First-principles data

* YF3 [Cmcm]: DFT-PBE density 4.89 g/cm³, cohesive energy 6.00 eV/atom; vs experiment: YF3 (Pnma): cohesive energy 6.14 eV per atom (heats of formation); YF3 (orthorhombic YF3 type, Pnma): density 5.069 g/cm³ (X-ray density, X-ray diffraction)
* YCoC2H [Amm2]: DFT-PBE formation energy -0.33 eV per atom
* Y2Fe3Si [P63/mmc]: DFT-r2SCAN volume 16.6 Å³ per atom
* (SCl3)(BCl4) [R3m]: r2SCAN+rVV10 magnetic moment 0.00 μB per atom